DFT results

Compound; Functional; Remark; Result
interface between CrP₂ and Si(110); r²SCAN with HSE06 band edges; this method failed its lab check; "electron Schottky barrier 0.43 eV; hole Schottky barrier 0.69 eV"
Ti₂AlC(0001)/GeSe(100) interface; r²SCAN+rVV10 with HSE06 band edges; this method failed a lab check: a barrier's change between two metals on one substrate; "electron Schottky barrier 0.01 eV; hole Schottky barrier 1.32 eV"
a-B₂O₃–InP interface; r²SCAN with hybrid band edges; "a learned potential made the glass; this method failed its lab check"; "conduction-edge offset (B₂O₃ relative to InP) 5.051 eV; valence-edge offset (barrier for holes) 4.004 eV"
Pd(111)/TiO2-ended BaTiO₃(001) (cubic perovskite structure) stack; r²SCAN+rVV10 with HSE06 band edges; -; electron Schottky barrier 0.50 eV
IrO₂(110)/SrN₆(011) interface; r²SCAN+rVV10 with HSE06 band edges; this method failed a lab check: a barrier's change between two metals on one substrate; "electron Schottky barrier 3.30 eV; hole Schottky barrier 1.62 eV"
interface between PdSi and AlGaN₂(0001̄); r²SCAN with HSE06 band edges; this method failed its lab check; "electron Schottky barrier 2.00 eV; hole Schottky barrier 2.18 eV"
Ag(001) on LaOCl(001) (matlockite structure); r²SCAN+rVV10 with HSE06 band edges; -; electron Schottky barrier 1.44 eV
Zn(0001)/Sc₂Si₂O₇(110) (thortveitite structure) stack; r²SCAN+rVV10 with HSE06 band edges; -; electron Schottky barrier 1.74 eV